Simulation summary

DFT (PBE) run on CrHI (P63/mmc) finished: mass per unit volume = 4.242 g/cm³, mean NN distance = 2.092 Å, a-axis lattice constant = 4.829 Å, c lattice constant = 6.973 Å, mean bond length between the Cr site and its 2 nearest neighbours = 1.743 Å
r2SCAN meta-GGA run on Sr2VMoO6 (Fm-3m) (remark: not the ground state; doubtful) finished: mass per unit volume = 5.854 g/cm³, mean NN distance = 2.098 Å, a-axis lattice constant = 7.799 Å, mean bond length between the V site and its 6 nearest neighbours = 1.928 Å
r2SCAN meta-GGA run on MgTiO3 (P4mm) finished: mass per unit volume = 3.219 g/cm³, mean NN distance = 1.874 Å, a-axis lattice constant = 3.692 Å, c lattice constant = 4.549 Å, mean bond length between the Mg site and its 12 nearest neighbours = 2.663 Å; vs measured: MgTiO3 (hexagonal, R-3): density 3.91 g/cm³
DFT (PBEsol) run on PtPd3 (R-3m) finished: mass per unit volume = 14.59 g/cm³, mean NN distance = 2.738 Å, a-axis lattice constant = 2.743 Å, c lattice constant = 26.95 Å, mean bond length between the Pd site and its 12 nearest neighbours = 2.743 Å